DFT results

PET-MAD-S 1.6 (machine-learned potential) predicts that Cs$_{2}$SnGeI$_{6}$ in R3m (-1% uniaxial strain along [11-20]) (remark: doubtful: the cells may differ in a second way, such as a distortion that only some of them made, so their differences needn't come from the stated change) has an energy relative to the unstrained cell of -3.100 meV/atom and a uniaxial stress, positive in tension of -0.110 GPa. MACE-MPA-0 (machine-learned potential) predicts that CaIrO3-type diiron trioxide (-2.4% biaxial strain in the (001) plane) has an energy relative to the unstrained cell of 12.42 meV/atom and a mean in-plane stress, positive in tension of -8.297 GPa.